HSE12 predicts that SnGe4Se2Te3(11-20) surface [R3m] (8.3 Å film) (remark: doubtful: it includes the strain energy of another functional's geometry) has a surface energy per unit area of 0.17 J/m².
HSE06 predicts that AlInAg2Sc4 [R-3m] has a density of states N(E) averaged over approximately EF ± 0.2 eV of 0.459 states/eV per atom.